r2SCAN-D4/SMD//B3LYP-D4 gives the reaction of YCl$_2$(H$_2$O)–OY(OH)$_2$(H$_2$O) (model compound for Y$_2$O$_3$) with HF and the H$_3$O⁺ ion that cleaves the Y–O linkage in water (3 extra explicit H2O, [preassociated etchant] = 1 M, via initial coordination of the entering group to the metal) (remark: this method missed its lab check; the change with temperature is unreliable; the metal has fewer neighbors than in many solids, so may react far more easily than its film; the metal may hold too few waters; ωB97M-V's barriers on metals are below measured ones; forms with a further bridge, which can be much lower, were left out) a log10 of the Eyring rate constant per bond (s⁻¹) at 80 °C and 1 M preassociated etchant of 8.3.

r2SCAN-D4/SMD//B3LYP-D4 gives Si–Si bond oxidation by H$_2$O$_2$ in the presence of HCl in water (SiH(SiH$_3$)F-SiH$_3$ cluster model of Si) (nonconcerted oxidation, 3 additional explicit H₂O, 1 M preformed etchant complex) (remark: this method missed its lab check; the change with temperature is unreliable) a log10 of the Eyring rate constant per bond (s⁻¹) at 80 °C and 1 M preassociated etchant of 2.3.

PBE0-D3(BJ)/SMD//B3LYP-D4 predicts that the aqueous cleavage of the Ge-H bond of GeH(SiH3)(OH)-H (a cluster model of SiGe) by OH⁻ (3 further explicit waters, etchant at 1 mol/L, associative path) (remark: this method missed its lab check; rough, as its top isn't a saddle; ωB97M-V's barriers for Ge and SiGe are far above those from measured etch rates) has a log10 of the Eyring rate constant per bond (s⁻¹) at 25 °C and 1 M etchant of -4.0.

LC-ωPBE-D3(BJ)/SMD//B3LYP-D4 predicts that the reaction in which aqueous peracetic acid oxidizes the silicon–hydrogen bond of the Si(SiH$_3$)(SnH$_3$)(OH)-H cluster model for SiGeSn (explicit solvation by 3 extra waters, 1 molar etchant, oxidation in more than one elementary step) (remark: this method missed its lab check; the change with temperature is unreliable) has a log10 of the Eyring rate constant per bond (s⁻¹) at 80 °C and 1 M etchant of -5.7.